Computed values

- GaP, Zn_Ga-Si_Ga complex, charge 0, atom: P with 1 Si at 2.26 Å, 2 Ga at 2.38 Å and 1 Zn at 2.39 Å, 2.3 Å from the defect: HSE06 ΔSCF on r²SCAN geometries (remark: such values missed their lab check, which had only other elements; one k-point can split like atoms by about 0.3 eV) core-level P 2p binding-energy shift (relative to the perfect crystal) 0.12 eV
- 2H-MoS2, P_S-C_S complex, 2H polytype, at the measured lattice, charge -1, atom: P with 1 C at 2.10 Å and 3 Mo at 2.43 Å, part of the defect: r²SCAN ΔSCF (remark: such values missed their lab check, which had only other elements) core-level P 2p binding-energy shift (relative to P on S's site at charge -1) 0.75 eV, initial-state part of the P 2p shift (relative to P on S's site at charge -1) 0.64 eV, final-state (screening) part of the P 2p shift (relative to P on S's site at charge -1) 0.11 eV